Co₅Zn₂GaB₂ (cobalt zinc gallium boride) (P4/mbm) / r²SCAN / average Bader charge of Co -0.13 e / average Bader charge of Zn 0.53 e / average Bader charge of Ga 0.16 e / average Bader charge of B -0.29 e
Zr2BiP (P63/mmc) / r²SCAN / average Bader charge of Zr 1.55 e / average Bader charge of Bi -1.16 e / average Bader charge of P -1.94 e
LiCdNp₂O₈ (lithium cadmium neptunium oxide) (Cmm2) / r2SCAN+U / average Bader charge of Li 0.93 e / average Bader charge of Cd 1.43 e / average Bader charge of Np 2.90 e / average Bader charge of O -1.02 e
BaLaCoNbO₆ (P1) / r2SCAN+U / average Bader charge of Ba 1.57 e / average Bader charge of La 2.17 e / average Bader charge of Co 1.42 e / average Bader charge of Nb 2.80 e / average Bader charge of O -1.33 e
CaSi₂₃ (calcium silicide) (Pm3̄n) / r²SCAN / average Bader charge of Ca 1.43 e / average Bader charge of Si -0.06 e
Ca16Mg3Sn13 (Amm2) / r²SCAN / average Bader charge of Ca 1.33 e / average Bader charge of Mg 1.43 e / average Bader charge of Sn -1.96 e
Sr₅TaN₄F₂ (Amm2) / r²SCAN / average Bader charge of Sr 1.45 e / average Bader charge of Ta 2.36 e / average Bader charge of N -1.86 e
Pd₃Au₃In intermetallic (R3̄m) / r²SCAN / average Bader charge of Pd -0.09 e / average Bader charge of Au -0.20 e / average Bader charge of In 0.86 e
Zr₃BrCl₇ (P3m1) / r2SCAN+rVV10 / average Bader charge of Zr 1.81 e / average Bader charge of Br -0.62 e / average Bader charge of Cl -0.69 e
VNi₉In₂ intermetallic (P4/mmm) / r²SCAN / average Bader charge of V 1.16 e / average Bader charge of Ni -0.25 e / average Bader charge of In 0.54 e
CaY₁₂Ni₆ intermetallic (Im3̄) / r²SCAN / average Bader charge of Ca 0.93 e / average Bader charge of Y 0.90 e / average Bader charge of Ni -1.95 e
Cs3Tl2I2Br5 (I4/mmm) / r2SCAN+rVV10 / average Bader charge of Cs 0.86 e / average Bader charge of Tl 0.84 e / average Bader charge of I -0.63 e / average Bader charge of Br -0.60 e
Pd₃CuAl intermetallic (Cmcm) / r²SCAN / average Bader charge of Pd -0.70 e / average Bader charge of Cu 0.19 e / average Bader charge of Al 1.92 e
RuRh (P-3m1) / r²SCAN / average Bader charge of Ru 0.09 e / average Bader charge of Rh -0.09 e
RbKAuSb (Ama2) / r2SCAN+rVV10 / average Bader charge of Rb 0.73 e / average Bader charge of K 0.76 e / average Bader charge of Au -0.70 e / average Bader charge of Sb -0.79 e
Pd₂CuAu₃ intermetallic (Cmmm) / r²SCAN / average Bader charge of Pd 0.04 e / average Bader charge of Cu 0.41 e / average Bader charge of Au -0.16 e
Sr₂CaRh₂ intermetallic (Immm) / r²SCAN / average Bader charge of Sr 1.21 e / average Bader charge of Ca 1.17 e / average Bader charge of Rh -1.79 e
La₄Sb₃N₂ (C2/m) / r2SCAN+rVV10 / average Bader charge of La 1.68 e / average Bader charge of Sb -1.14 e / average Bader charge of N -1.64 e
KNa₂AcBr₆ (potassium sodium actinium bromide) (R3) / r2SCAN+rVV10 / average Bader charge of K 0.85 e / average Bader charge of Na 0.88 e / average Bader charge of Ac 2.18 e / average Bader charge of Br -0.80 e
CsK₄GaO₄ (cesium potassium gallium oxide) (Pbca) / r²SCAN / average Bader charge of Cs 0.78 e / average Bader charge of K 0.80 e / average Bader charge of Ga 1.75 e / average Bader charge of O -1.44 e
CdMnPuO6 (P-31c) / r2SCAN+U / average Bader charge of Cd 1.44 e / average Bader charge of Mn 1.99 e / average Bader charge of Pu 2.67 e / average Bader charge of O -1.02 e
Sc7Co2Te2 (Imm2) / r²SCAN / average Bader charge of Sc 1.29 e / average Bader charge of Co -2.91 e / average Bader charge of Te -1.62 e
Zr₆Zn₂In intermetallic (Immm) / r²SCAN / average Bader charge of Zr 0.78 e / average Bader charge of Zn -1.60 e / average Bader charge of In -1.44 e
C₁₈H₄F₄N₄S₄ (P1̄) / r2SCAN+rVV10 / average Bader charge of C 0.34 e / average Bader charge of H 0.13 e / average Bader charge of N -1.27 e / average Bader charge of S 0.29 e / average Bader charge of F -0.68 e